Calculated properties

BaAuSb (P63/mmc) by r²SCAN → density 8.07 g cm⁻³, energy relative to competing phases -127 meV per atom, cohesive energy of the solid 3.75 eV atom⁻¹, DOS at the Fermi level 0.03 per eV per atom
Mn4Co5Sn (R-3m) by PBE → density 8.52 g cm⁻³, energy relative to competing phases 17 meV per atom, cohesive energy of the solid 4.41 eV atom⁻¹, DOS at the Fermi level 0.65 per eV per atom
EuGaF5 (P21) by r2SCAN+rVV10 → density 6.00 g cm⁻³, energy relative to competing phases 17 meV per atom, cohesive energy of the solid 4.87 eV atom⁻¹
ThPt2 (Cmcm) by r²SCAN → density 16.16 g cm⁻³, energy relative to competing phases 195 meV per atom, cohesive energy of the solid 6.90 eV atom⁻¹, DOS at the Fermi level 0.40 per eV per atom